With r2SCAN, we obtain for cubic K2LiAlF6 (Fm-3m) a calculated band gap of 8.96 eV.
With PET-MAD-S 1.6 (machine-learned potential), we obtain for zinc-blende ZnSe (F-43m, #216) (uniaxial strain ε = -1.5% along [111]) a mean lattice thermal conductivity at 300 K of 22.61 W/(m K), a lattice thermal conductivity across the c axis at 300 K of 22.24 W/(m K), a lattice thermal conductivity along the c axis at 300 K of 23.33 W/(m K) and a mean lattice thermal conductivity at 300 K with a single isotope of each element of 24.05 W/(m K). As measured, unstrained ZnSe (F-43m) has a thermal conductivity of 18 W/(m K) (polycrystal, CVD).
With LDA, we obtain for CsZn2BO3Cl2 (R32) a volume of 21.7 Å³/atom.
With HISS, we obtain for Sb2Te3 (P21/m) a calculated smallest direct gap of 0.758 eV.